| formula | space group | system | functional | G_VRH [GPa] | modulus of elasticity (Hill average) [GPa] | elastic stiffness constant C11 [GPa] | elastic stiffness constant C12 [GPa] | elastic stiffness constant C13 [GPa] | elastic stiffness constant C33 [GPa] |
|---|---|---|---|---|---|---|---|---|---|
| Al4PAs2Sb | P3m1 | on the lattice of Ga4PAs2Sb | MACE-MPA-0+D3(BJ) (machine-learned potential) | 33.64 | 88.49 | 120.3 | 57.74 | 52.05 | 156.7 |
| tetragonal Pt₂NCl | P4̄m2 | - | MACE-MPA-0 (machine-learned potential) | 17.51 | 49.56 | 96.93 | 76.70 | 111.9 | 232.6 |